According to GGA-PBEsol, Mn5Al (space group Cmmm) has a net spin moment of 0.6 μ_B/atom.
According to HSE06 hybrid DFT, the thorium manganese silicide ThMn2Si2 (space group I4/mmm, no. 139) (moments aligned in the same direction) has a net spin moment of 1.4 μ_B/atom.
According to r2SCAN meta-GGA, the Zr-Ir-Co compound ZrIrCo4 (space group F-43m, no. 216) (+1.5% uniaxial deformation along [001], cell otherwise fixed) has a net spin moment of 1.2 μ_B/atom.
According to DFT-LDA, Hf1 Se2 Te2 V1 (space group P3m1, no. 156) (external pressure of 1.5 GPa) has a net spin moment of 0.2 μ_B/atom.
At the LDA (VWN) level, the Co-Pt-Pd compound Co2PtPd (space group P4/mmm, no. 123) (ferromagnetic) shows a net spin moment of 1.1 μ_B/atom.
At the TASK level, Br2 Cl4 H1 Os1 (space group C2/m, no. 12) shows a net spin moment of 0.4 μ_B/atom.
According to PBEsol+SOC, the strontium vanadium oxide SrVO3 (space group P2_1/m, no. 11) has a net spin moment of 0.2 μ_B/atom.
According to SCAN+rVV10, the neptunium silicide NpSi2 (space group C2/c, no. 15) (biaxially strained by +4.5% in the (001) plane) has a net spin moment of 0.0 μ_B/atom.
At the HSE12s level, the Fe-Mn-Pt-Ni compound FeMnPt4Ni4 (space group P4mm, no. 99) (remark: not the ground state; doubtful: the cell isn't fully relaxed) shows a net spin moment of 1.4 μ_B/atom.
According to DFT-LDA, FeBi2F8 (space group C2/m) has a net spin moment of 0.4 μ_B/atom.
At the GGA-PBEsol level, IrPtNiGa (space group P4/nmm) shows a net spin moment of 0.2 μ_B/atom.
According to HISS, the Rh-Co-Ni-Pt compound RhCoNi2Pt2 (space group P1, no. 1) (in the RhCoNi2Ag2 lattice) has a net spin moment of 1.0 μ_B/atom.
According to GGA-PBEsol, the Co-Ni-Al compound Co2Ni3Al3 (space group Amm2, no. 38) (external pressure of 7.5 GPa) has a net spin moment of 0.1 μ_B/atom.
At the TASK level, the vanadium oxide VO2 (space group Pbcn, no. 60) shows a net spin moment of 0.3 μ_B/atom.
At the GGA-PBEsol level, the Fe-Al compound FeAl (space group R-3m, no. 166) (remark: not the ground state) shows a net spin moment of 1.0 μ_B/atom.
At the GGA-PBEsol level, the barium iridium aluminum oxide BaIrAlO6 (space group P-31m, no. 162) shows a net spin moment of 0.0 μ_B/atom.
According to HSE06 hybrid DFT, the palladium manganese nickel sulfide Pd6MnNiS8 (space group P2/m, no. 10) (uniaxial strain ε = +1% along [100]) has a net spin moment of 0.3 μ_B/atom.
At the HSE06 hybrid DFT level, the Hf-Fe-Cu compound HfFe4Cu (space group F-43m, no. 216) shows a net spin moment of 1.6 μ_B/atom.
At the GGA-PBEsol level, trirutile Ta2VO6 (biaxially strained by +3% in the (001) plane) (remark: not the ground state) shows a net spin moment of 0.3 μ_B/atom.
At the MS-PBEl level, the vanadium sulfide VS2 (space group Fd-3m, no. 227) shows a net spin moment of 0.3 μ_B/atom.
At the GGA-PBEsol level, the U-Co compound UCo2 (space group Fd-3m, no. 227) (remark: doubtful) shows a net spin moment of 0.2 μ_B/atom.
At the rVV10+SOC level, the cerium oxide Ce2O3 (space group P-3m1, no. 164) shows a net spin moment of 0.4 μ_B/atom.
According to r2SCAN meta-GGA, the Cr-Fe-Co compound Cr3FeCo4 (space group I4/mmm, no. 139) (remark: doubtful: the cell isn't fully relaxed) has a net spin moment of 0.5 μ_B/atom.
According to HSEsol, the Sr-Mn-Sn compound SrMnSn (space group P4/nmm, no. 129) has a net spin moment of 0.0 μ_B/atom.